DFT results

Formula & Case & Method & Remark & W 4f7/2 binding energy (referenced to the Fermi level, calibrated to one measured line) [eV] & W 4f7/2 binding energy shift relative to the substrate peak [eV] \\
\hline
adsorbate-free W (110) facet & surface W atom (bonded to 10 W, and to 2 Cl of the adsorbate; 0.1 Å above the adsorbate-free surface's top heavy atom) beside reacted SnCl4 (split into Sn (on W) and 4 × Cl (on W)), coverage 0.88 × 10¹⁴ cm⁻² & RPBE ΔSCF on r2SCAN+rVV10 geometries & its lab check passed, but had no case like this; other products may be lower & 31.45 & 0.06 \\